First-principles data

crystal	symmetry	system	functional	remark	result
WSi2 (tungsten disilicide)	I4/mmm, #139	free-standing (001) slab, 1.95 nm thick,, 15 atomic layers, both faces Si-terminated and cut 1.29 Å above the next W layer	PBEsol on rescaled r²SCAN geometries	not checked against measurements	energy per atom relative to the bulk crystal at 0 K 0.242 eV/atom; (E − E_bulk)/A at 0 K (A the nominal surface area) 2.82 J m-2
Ruddlesden-Popper Sr3Ti2O7	-	(001) film clamped to the lattice of SrMoO3, space group Fmm2, the ideal Ruddlesden-Popper cell's axes a ≤ b	PBEsol on r²SCAN+rVV10 geometries	not checked against measurements; functionals give different space groups	mean Born dynamical charge of strontium in the a direction 2.44 e; average Born effective charge of Sr along the b axis 2.44 e; average Born effective charge of Sr along the c axis 2.69 e; mean Born dynamical charge of titanium in the a direction 6.60 e; average Born effective charge of Ti along the b axis 6.60 e; average Born effective charge of Ti along the c axis 5.94 e
Mo(110) + 3.6 Br nm⁻² (terrace)	-	etch step *MoBr3 + *Br → MoBr4(g) (the Mo is an adatom, and takes Br from the terrace), 1.12 nm² cell	r²SCAN+rVV10	not checked against measurements; the open-shell product is less sure	reaction energy of the product desorption step 6.35 eV
substitutional N at the O site in low-density amorphous InGaZnO4 (ρ = 4.75 g/cm³)	-	at an O site originally bonded to Ga at 1.82 Å, In at 2.06 Å, In at 2.11 Å	HSE	a learned potential made the glass; not checked against measurements, and a related check on crystals missed; one site in one model	reaction energy Er for occupying the vacant O site from ½N2 (charge state going from 0 to -1, electron chemical potential at the CBM, negative if downhill) 1.08 eV; reaction energy Er for occupying the vacant O site from ½N2 (charge state going from +2 to -1, electron chemical potential at the CBM, negative if downhill) 0.53 eV
GaN	P63mc	Mg on Ga's site at the perfect basal screw dislocation, Burgers vector 1/3⟨11-20⟩, line along ⟨11-20⟩, core structure: shuffle set, in the middle of a six-membered ring, one defect per 12.7 Å of line	r²SCAN	this method missed its lab check in Si	binding energy to the dislocation (positive = attractive) at a Fermi level 0.16 eV above the VBM 0.85 eV; binding energy to the dislocation (positive = attractive) at a Fermi level 2.15 eV above the VBM 0.70 eV
crystalline InGaZnO4 (R3m) at a substitutional Hf doping level of 1.4×10²¹/cm³ (Ga-site fraction 11.1%)	-	crystal with Ga and Zn in separate layers, periodic array of neutral dopants, at the undoped r2SCAN lattice, no spin-orbit coupling	LAK on r²SCAN geometries	not checked against measurements	doping-induced valence band edge shift (aligned at the host cores) -0.059 eV; remaining spectral weight at the top of the valence band 96 %; Hf contribution to the valence band maximum 0.3 %; shift of the conduction band minimum on doping, referenced to the host atomic cores 0.048 eV; retained spectral weight at the conduction band minimum (CBM) 98 %; percentage contribution of hafnium to the conduction band minimum (CBM) 1.2 %
inward diffusion of O at the Ru(0001) surface	-	1.7 O atoms/nm², from its most stable site up to 2.15 Å deep to that 2.15 to 4.3 Å deep	RPBE on rescaled rev-vdW-DF2 geometries	-	overall classical barrier height (ZPE excluded) 2.46 eV
gaseous TeCl	-	name: tellurium monochloride	binary-encounter-Bethe (BEB) theory on Hartree-Fock orbitals with an ωB97M-V threshold	not checked against measurements	maximum total ionisation cross section by electron impact 8.29 Å²; electron energy at the ionization cross section maximum 58 eV
Si(001)-(2×1):H (H-capped apart from the reacting sites, first atom dimer-bonded to one C)	-	reaction Cl* + H* → HCl(g) (recombinative desorption) at neighbouring atoms of two dimers in one row (Si-Cl and Si-H), 2.36 nm² cell	RPBE//r²SCAN+rVV10	r2SCAN+rVV10 missed its lab check on barriers; a state with two lone dangling bonds may have a lower, spin-polarized form; the saddle may be that of another motion	activation energy 2.87 eV; Ea,rev (from adsorbed products) 0.02 eV; overall energy barrier including desorption (largest rise from any state to a later one) 2.87 eV
RuSi (ruthenium monosilicide)	Pm-3m, #221	one F atom captured by the Ru monovacancy, F next to 3 Si and 1 Ru, including the vacancy's formation, F taken from F2 gas, removed Ru referred to the pure element	r²SCAN+rVV10 on rescaled r²SCAN geometries	not checked against measurements	solution energy E_sol excluding zero-point energy 1.59 eV; solution energy E_sol with r²SCAN ZPE 1.60 eV
reaction cyclo[C(CH3)CHC(CH3)OSiO]* → SiOC(CH3)(CHC(CH3)(O))* on Rh(111)	-	-	r²SCAN+rVV10//rev-vdW-DF2	not checked against measurements; the slab's lower magnetic state isn't used	energy change of the surface reaction, each species adsorbed on its own -0.04 eV
O_i in an Mo(110)/a-Al2O3/Mo(110) stack	-	2.1 Å from the electrode's outer plane at interface 1, 8.9×10¹³ per cm²	r²SCAN	one site in one model; not checked against measurements	E^f at EF of the metal electrode, vs. O2 molecules -4.52 eV
bare MgO(100)	-	etch step Cl2(g) → Cl (on 1 Mg) + Cl (on 1 O) (Cl2 breaking its Cl-Cl bond), 1.41 nm² cell	r²SCAN+rVV10	so low a frequency is only rough	lower bound for the imaginary wavenumber at the transition state 108 cm^-1
diamond (carbon)	-	Hf_i diffusion, path: the lowest for long-range travel, charge 0	r²SCAN	a rival form or path lies close; this method missed its lab check	lowest principal value of the elastic dipole difference, saddle point minus orientation-averaged ground state (positive = expansive) -44.1 eV; middle eigenvalue of ΔP = P_saddle − ⟨P_ground state⟩, with ⟨ ⟩ the average over orientations (positive for lattice expansion) 5.2 eV; highest principal value of the activation elastic dipole tensor (saddle point minus orientation-averaged ground state, positive for expansion) 51.4 eV
a-SiO2 in the dried state (surface concentration of free OH: 1.4/nm²) with Si sites that are strained and exposed	-	reaction BuSH → SBu* + H* (by S-H scission, opening one of the surface's Si-O bonds; BuSH = butanethiol), 1.45 nm² cell, gas at 10 Pa	transition-state theory on rev-vdW-DF2//r²SCAN+rVV10	this method missed its lab check on sticking probabilities; one patch of a glass that a learned potential made; the product can fall back, so it assumes a further step that takes 1 s; the slab has a lower form	log₁₀ of the net reaction rate per surface site (s⁻¹) at 150 °C, side reactions ignored 4.4; log₁₀ of the net reaction rate per surface site (s⁻¹) at 250 °C, side reactions ignored 2.4; log₁₀ of the net reaction rate per surface site (s⁻¹) at 350 °C, side reactions ignored -0.2; log₁₀ of the net reaction rate per surface site (s⁻¹) at 450 °C, side reactions ignored -2.1
the aqueous cleavage of the Si-H bond of SiH(SiH3)2-H (a cluster model of silicon) by F⁻ with NH4⁺	-	3 further explicit waters, etchant at 1 mol/L, its parts already together, associative path	PBE0-D3(BJ)/SMD//B3LYP-D4	this method missed its lab check	ΔG‡ at 25 °C (maximum rise in G from the reactants or any prior minimum) 96.7 kJ/mol; lg(k/s⁻¹) per bond from Eyring theory at 25 °C and c(preassociated etchant) = 1 mol/L -4.1
amorphous In-Ga-Zn oxide (In:Ga:Zn = 1:1:2)	-	In atom (neighbours O at 2.02, 2.08, 2.11, 2.14 and 2.57 Å; nearest metal Zn at 3.06 Å; 5.0 Å from the defect) at an O vacancy (charge +1; the missing O was bonded to 2 In and 1 Ga; nearest metals In at 2.1 Å, Ga at 2.5 Å, In at 2.6 Å, Zn at 3.1 Å and In at 4.0 Å)	r²SCAN	not checked against measurements; a learned potential made the glass; this method's Ga and In couplings were 30 to 70% too small in two measured radicals; the isotropic part lacks core polarization; this form is never the stable one in HSE06	a_iso(¹¹⁵In) 58.5 MHz; smallest-magnitude principal value of the ¹¹⁵In hyperfine tensor 57.3 MHz; principal value of A(¹¹⁵In) with the second-largest magnitude 57.7 MHz; largest-magnitude principal value of the ¹¹⁵In hyperfine tensor 60.6 MHz
TiN(111), with a full layer of O in the places of the next N, and H on one O in three	-	inhibitor layer of trimethoxy(propyl)silane (bound by Si(nPr)(OMe)3 + H* → SiC5H13O2* + CH4O), 1.62 nm² cell, 0.6 molecules per nm²	r²SCAN+rVV10	-	average Si-O bond length to the surface 1.66 Å; mean Bader charge summed over the atoms of a molecule's largest adsorbed fragment 0.90 e; change in surface dipole moment per simulation cell from the uninhibited surface (positive when its positive end faces outward) 0.22 e Å
SiO2 on relaxed Si0.75Ge0.25(001)	-	Ge atom (bonded to 4 Si at 2.37 to 2.40 Å; 2.5 Å into the Si0.75Ge0.25 from the interface) in a stack	PBEsol ΔSCF on HSE06 geometries	atoms' shifts narrowly missed their lab check; one small model of the interface; the alloy is an ordered stand-in	Ge 2p BE shift (reference: mean peak position inside the Si0.75Ge0.25) -0.13 eV; Ge 2p BE shift due to initial-state effects, relative to the average BE inside the Si0.75Ge0.25 -0.17 eV; Ge 2p final-state shift vs. the mean BE inside the Si0.75Ge0.25 layer 0.04 eV
amorphous TiO2 with 4.1×10¹⁴ OH/cm²	-	reaction O-[C6H11]* + HfCl4 → O-HfCl3* + [C6H11]Cl at a full inhibitor layer of 3-hexyne (bound by hexyne + H* → C6H11*; 2.7 per nm²), less one molecule per cell,, 1.46 nm² cell, gas at 10 Pa	transition-state theory on r²SCAN+rVV10	not checked against measurements; from a constrained structure, not a true saddle; one patch of a glass that a learned potential made; the separated products may be too high; with estimated vibrations	log₁₀ of the net reaction rate per surface site (s⁻¹) at 150 °C, side reactions ignored -12.7; log₁₀ of the net reaction rate per surface site (s⁻¹) at 250 °C, side reactions ignored -7.8; log₁₀ of the net reaction rate per surface site (s⁻¹) at 350 °C, side reactions ignored -4.4
a-InGaZnO (In:Ga:Zn = 1:3:6)	-	Ga atom (neighbours O at 1.82, 1.84 and 1.88 Å; nearest metal Ga at 2.72 Å; 2.82 Å from the defect) with the most spin in its sphere at an O vacancy holding one H (charge 0; as H on metal; the missing O was bonded to 1 Ga and 3 Zn; nearest metals Ga at 1.8 Å, Zn at 1.9 Å, Zn at 2.4 Å, Zn at 2.7 Å and Ga at 2.9 Å)	r²SCAN	not checked against measurements; a learned potential made the glass; it may ionize in a larger cell; this method's Ga and In couplings were 30 to 70% too small in two measured radicals; the isotropic part lacks core polarization; this form is never the stable one in HSE06	⁶⁹Ga Fermi-contact hyperfine constant 1307 MHz; ⁶⁹Ga hyperfine tensor principal component with the smallest absolute value 1259 MHz; intermediate-magnitude principal component of the gallium-69 hyperfine interaction 1263 MHz; ⁶⁹Ga HFC tensor principal value of greatest magnitude 1399 MHz
reaction Ti(N(CH3)2)2Cl2(g) + 6 SiH3Cl(g) → TiSi2(s) + 2 CH3NCH2(g) + 4 SiCl2(g) + 10 H2(g)	-	-	ωB97M-V with measured sublimation enthalpies and rev-vdW-DF2's formation energy of the solid	this method missed its lab check	reaction enthalpy at 298 K 7.01 eV
WN (tungsten mononitride)	Pm-3m, #221	solute Mn atoms, rich limits set by the pure elements or spontaneous vacancies, ignoring other compounds	PBEsol on r²SCAN geometries	not checked against measurements; this route is in doubt	Q_int (equilibrium, W-rich, from the most stable site) 5.65 eV; Q_int (equilibrium, N-rich, from the most stable site) 5.73 eV
a-HfO2 surface, OH coverage 6.7 nm⁻²	-	reaction O-H* + SiMe3(NMe2) → O-SiMe3* + HNMe2 (first ligand exchange), 1.19 nm² cell	r²SCAN+rVV10	one patch of a glass that a learned potential made; the saddle covers only part of the step	difference in zero-point energy between the transition state and the adsorbed state 0.03 eV; change in the transition-state energy on including ZPE, versus separated reactants 0.05 eV